First-principles data

DFT-r2SCAN run on dicalcium ruthenate in P2₁/c, (1 0 0) facet, outermost layer O, subsurface Ca finished: magnetic moment within the atomic spheres of the uppermost Ru atoms = 1.12 Bohr magnetons
DFT-r2SCAN run on CuAuF₄ in P1̄, (0 1 1) facet, outermost layer half a plane of Cu, subsurface F finished: magnetic moment within the atomic spheres of the uppermost Cu atoms = 0.73 Bohr magnetons, magnetic moment within the atomic spheres of the uppermost Au atoms = 0.01 Bohr magnetons
DFT-r2SCAN run on Ca₂CuF₈ in C2/m, (2 0 1̄) facet, outermost layer F, subsurface F and Ca (remark: The electron affinity lies outside the usual range, so it may be wrong) finished: magnetic moment within the atomic spheres of the uppermost Cu atoms = 0.60 Bohr magnetons
DFT-r2SCAN run on PuPd in Pnma, (100) surface, ending in Pd over Pu finished: magnetic moment within the atomic spheres of the uppermost Pu atoms = 5.11 Bohr magnetons
r2SCAN+U run on K₂Mn(SO₄)₂·2H₂O in P1̄, (0 1 0) facet, outermost layer H, subsurface O finished: magnetic moment within the atomic spheres of the uppermost Mn atoms = 4.28 Bohr magnetons
DFT-r2SCAN run on CuMn(PO₄)₂ in P2₁/m, (1 0 1̄) facet, outermost layer 2 O, subsurface O finished: magnetic moment within the atomic spheres of the uppermost Mn atoms = 2.43 Bohr magnetons, magnetic moment within the atomic spheres of the uppermost Cu atoms = 0.68 Bohr magnetons
DFT-r2SCAN run on MnSn2 in I4/mcm, (100) surface, ending in Sn over Mn finished: magnetic moment within the atomic spheres of the uppermost Mn atoms = 3.85 Bohr magnetons
DFT-r2SCAN run on Sr₂CuO₂(CO₃) in I4/m, (0 0 1) facet, outermost layer half a plane of O, subsurface half a plane of O₄C₄, half a plane of O and Sr finished: magnetic moment within the atomic spheres of the uppermost Cu atoms = 0.49 Bohr magnetons
DFT-r2SCAN run on double perovskite LiLa₂OsO₆, (0 1 0) facet, outermost layer O, subsurface O finished: magnetic moment within the atomic spheres of the uppermost Os atoms = 1.18 Bohr magnetons
DFT-r2SCAN run on Ba₅Ir₂O₁₀ in C222₁, (0 1 0) facet, outermost layer Ba (out of Ba₃Ir₂), subsurface O, 4 O, Ba₂Ir₂ (out of Ba₃Ir₂) and 2 O finished: magnetic moment within the atomic spheres of the uppermost Ir atoms = 0.73 Bohr magnetons
r2SCAN+U run on BaMo2O2(P2O7)2 in P21/c, (10-2) surface, ending in O (out of 3 O) over 2 O (out of 3 O) and P finished: magnetic moment within the atomic spheres of the uppermost Mo atoms = 0.41 Bohr magnetons
r2SCAN+U run on lithium chromium pyrophosphate in P2₁, (0 0 1) facet, outermost layer O, subsurface PO and O finished: magnetic moment within the atomic spheres of the uppermost Cr atoms = 2.34 Bohr magnetons
r2SCAN+U run on nickel ultraphosphate in P2₁/c, (1 0 1̄) facet, outermost layer half a plane of O, subsurface half a plane of O, PO, P, PO, half a plane of O, 2 O, half a plane of O, 2 O, O, P, Ni, Ni, P, O, 2 O, 2 O, 2 O, 2 O, PO, P, PO, PO, P, PO, 2 O, 2 O, 2 O and 2 O finished: magnetic moment within the atomic spheres of the uppermost Ni atoms = 1.71 Bohr magnetons
r2SCAN+U run on MoSi₂O₆ in C2/c, (1 1 0) facet, outermost layer O, subsurface MoO finished: magnetic moment within the atomic spheres of the uppermost Mo atoms = 0.95 Bohr magnetons
DFT-r2SCAN run on L12 Fe₃Ge, (1 1 1) facet, outermost layer Fe₃Ge, subsurface Fe₃Ge finished: magnetic moment within the atomic spheres of the uppermost Fe atoms = 2.86 Bohr magnetons
DFT-r2SCAN run on Ba3CrS5 in P63/mcm, (11-20) surface, ending in S over 2 Ba finished: magnetic moment within the atomic spheres of the uppermost Cr atoms = 2.68 Bohr magnetons
DFT-r2SCAN run on MnAuSn in F-43m, (110) surface, ending in MnAuSn over MnAuSn finished: magnetic moment within the atomic spheres of the uppermost Mn atoms = 4.33 Bohr magnetons
r2SCAN+U run on AgMo₃O₆(PO₄)₂ in P2₁/m, (1 0 1̄) facet, outermost layer O, subsurface MoO₃ finished: magnetic moment within the atomic spheres of the uppermost Mo atoms = 0.41 Bohr magnetons
r2SCAN+U run on Ba₂TaMoO₆ in Fm3̄m, (1 1 0) facet, outermost layer 2 O, subsurface Ba₂TaMoO₂ finished: magnetic moment within the atomic spheres of the uppermost Mo atoms = 1.39 Bohr magnetons
r2SCAN+U run on Ba₂MnTeO₆ in Fm3̄m, (1 0 0) facet, outermost layer half a plane of Ba, subsurface O finished: magnetic moment within the atomic spheres of the uppermost Mn atoms = 4.04 Bohr magnetons
DFT-r2SCAN run on Sr2MgReO6 in I4/m, (001) surface, ending in half a plane of Sr2O2 over MgReO4 finished: magnetic moment within the atomic spheres of the uppermost Re atoms = 0.38 Bohr magnetons
DFT-r2SCAN run on Ca₂Fe₂Si₂C in C2/m, (0 0 1) facet, outermost layer Ca, subsurface Si finished: magnetic moment within the atomic spheres of the uppermost Fe atoms = 0.94 Bohr magnetons
r2SCAN+U run on Ca₂MnVO₆ in P2₁/m, (1 2 1̄) facet, outermost layer half a plane of O, subsurface half a plane of O and O finished: magnetic moment within the atomic spheres of the uppermost Mn atoms = 3.05 Bohr magnetons
r2SCAN+U run on Ni₂FeO₂(BO₃) ludwigite, (0 0 1) facet, outermost layer half a plane of Ni₃O₄, subsurface NiFe₂O₆B₂ finished: magnetic moment within the atomic spheres of the uppermost Ni atoms = 1.60 Bohr magnetons, magnetic moment within the atomic spheres of the uppermost Fe atoms = 3.79 Bohr magnetons